HSE predicts that ZnGeO3 ilmenite (under +3% shear between [1-100] and [0001]) has a computed minimum direct band gap of 4.596 eV, an E_strain of 0.907 meV/atom and a shear stress component of 0.925 GPa. r2SCAN+D3(BJ) predicts that As4Te5 [P21/m] (at 0.5 GPa) has a computed minimum direct band gap of 0.944 eV. HSE gives LiN3 [R-3m] a computed minimum direct band gap of 5.458 eV and a hole effective mass m_h* harmonically averaged over directions of 1.891 m₀. vdW-DF-cx gives HfO2 [Pca2_1] (under uniaxial strain of -2.25% in the [001] direction, other dimensions fixed) a computed minimum direct band gap of 4.565 eV. Experiment gives unstrained HfO2 (phase not stated) a smallest direct gap of 5.9 eV. LDA (VWN) predicts that GeGaSbSe [P3m1] has a computed minimum direct band gap of 0.440 eV. RS-DDH predicts that Ba2LaTaO6 [R-3] has a computed minimum direct band gap of 5.703 eV. AM05 predicts that NaTaO3 [Cmmm] has a computed minimum direct band gap of 2.819 eV. Experimentally, NaTaO3 (perovskite, Pnma) has a band gap of 4.0 eV (powder, solid-state synthesis at 850 °C). DFT-LDA gives Sr2AlNbO6 [Fm-3m] a computed minimum direct band gap of 3.086 eV. HSE06+D3(BJ) gives KSbBr4 [C2/m] a computed minimum direct band gap of 2.520 eV and a hole effective mass m_h* harmonically averaged over directions of 0.812 m₀. HSE predicts that HgBi2O4 [C2/m] has a computed minimum direct band gap of 3.222 eV. HSE gives Sr6Ca6SnSi5 [P-6] (-0.75% (0001) biaxial strain) a computed minimum direct band gap of 0.396 eV. r²SCAN predicts that KRb5Ag2Br4 [C2/m] (under uniaxial strain of -2.25% in the [100] direction, other dimensions fixed) has a computed minimum direct band gap of 2.232 eV. HSE predicts that LaAgTiO4 [P4/nmm] (P = 9 GPa) has a computed minimum direct band gap of 4.108 eV. evGW@r2SCAN predicts that TiSn3S7Se [R3m] (+2% axial strain in the [0001] direction) has a computed minimum direct band gap of 1.770 eV. HSE gives Sr4ZnO5 [I4] (at the lattice parameters of Ca4ZnO5) a computed minimum direct band gap of 4.856 eV. DD-PBE0 gives KHCl2 [P2_1/m] a computed minimum direct band gap of 8.925 eV. DD-PBE0 gives monoclinic AlNbO4 (-0.75% axial strain in the [010] direction) a computed minimum direct band gap of 6.340 eV. HSE06+D3(BJ) predicts that Sn3Zr2SSe9 [P3m1] has a computed minimum direct band gap of 1.574 eV. TPSS gives KVN2 [Fd-3m] a computed minimum direct band gap of 0.732 eV. TPSSh gives CdMgO2 [Cmc21] a computed minimum direct band gap of 1.456 eV. HSE predicts that CdTiN2 [Pna2_1] has a computed minimum direct band gap of 3.570 eV. HSE06@PBE predicts that CaZn2O3 [P3m1] (P = 3 GPa) has a computed minimum direct band gap of 3.039 eV. r2SCAN+rVV10 gives PbSnTe2 [Amm2] a computed minimum direct band gap of 0.941 eV. HSE predicts that BaGa2GeO6 [R-3] has a computed minimum direct band gap of 5.420 eV. HSE predicts that CdTeMoO6 [P21212] (on the lattice of CoTeMoO6) has a computed minimum direct band gap of 4.105 eV. Experimentally, unstrained CdTeMoO6 (tetragonal, P-421m) has a band gap of 3.59 eV. r2SCANh gives SrSbS4 [P-1] (+3% (001) biaxial strain) a computed minimum direct band gap of 1.954 eV. HSE predicts that Na4Co3IrTe8 [R-3m] (remark: doubtful) has a computed minimum direct band gap of 0.340 eV. HSE predicts that RbMgCuTe2 [I-4m2] (+3% axial strain in the [110] direction) has a computed minimum direct band gap of 2.567 eV, an E_strain of 1.823 meV/atom and a longitudinal stress in uniaxial tension (+) or compression (−) of 0.666 GPa. GGA-PBEsol predicts that Nb4Co4SiGe3 [P-43m] (on the lattice of V4Co4SiGe3) has a computed minimum direct band gap of 1.277 eV. HSE gives NaTlIn2ICl3 [Pm] a computed minimum direct band gap of 2.833 eV. evGW0@r2SCAN predicts that C15H26O3S [P1] (P = 0.5 GPa) has a computed minimum direct band gap of 7.440 eV. HSE predicts that B2PAs [Cm] has a computed minimum direct band gap of 2.114 eV.